SevenNet-0 (machine-learned potential) run on Sr2GaO4 (#139) finished: elastic constant C44 = 41.47 GPa, Poisson's ratio (Hill average) = 0.329, longitudinal speed of sound in a polycrystal = 5.641 km/s, transverse speed of sound in a polycrystal = 2.845 km/s, elastic Debye temperature = 393.7 K